DFT results

Within LAK, MgAgAs-type TiPtGe is found to have a lowest zone-center optical phonon frequency (negative if imaginary) of 210.1 cm-1. Within GGA-PBEsol, tetragonal LaTeCl [P4/nmm] (uniaxial [110] strain of -3.6%, laterally clamped) is found to have a lowest zone-center optical phonon frequency (negative if imaginary) of 62.11 cm-1. orthorhombic W2MoSi6 [C222] was studied in CHGNet 0.3.0 (machine-learned potential), where its lowest zone-center optical phonon frequency (negative if imaginary) equals 45.11 cm-1. Within optB88-vdW, 1T-platinum(IV) selenide ((0001) plane strained biaxially by +2.4%, remaining dimensions unchanged) (remark: doubtful: it relaxed to a cell whose proportions differ from the given one's by over 8%) is found to have a lowest zone-center optical phonon frequency (negative if imaginary) of 154.9 cm-1. tetragonal diindium pentatelluride [I4/m] was studied in PET-OMat-S+D3(BJ) (machine-learned potential), where its lowest zone-center optical phonon frequency (negative if imaginary) equals 37.72 cm-1. tetragonal In2GaAs3 [I-4m2] was studied in DFT-LDA, where its lowest zone-center optical phonon frequency (negative if imaginary) equals 49.83 cm-1. cubic red copper oxide [Pn-3m] (+4.5% equibiaxial strain in (001)) was studied in PET-OMAD-S+D3(BJ) (machine-learned potential), where its lowest zone-center optical phonon frequency (negative if imaginary) equals 67.01 cm-1. trigonal ordered Ge0.875Si0.125 [P3m1] (-0.75% [11-20] uniaxial strain) was studied in Tersoff (force field), where its lowest zone-center optical phonon frequency (negative if imaginary) equals 74.69 cm-1. monoclinic HfPtS4 [P2/m] was studied in PBE+D3(BJ), where its lowest zone-center optical phonon frequency (negative if imaginary) equals -83.94 cm-1. Within SevenNet-l3i5 (machine-learned potential), rhombohedral ZrTaCSi [R3m] is found to have a lowest zone-center optical phonon frequency (negative if imaginary) of 126.3 cm-1. Within r2SCAN meta-GGA, SiGe [P63/mmc] is found to have a lowest zone-center optical phonon frequency (negative if imaginary) of 100.5 cm-1. Within GGA-PBEsol, orthorhombic Al2Mo [Fmmm] is found to have a lowest zone-center optical phonon frequency (negative if imaginary) of 61.10 cm-1.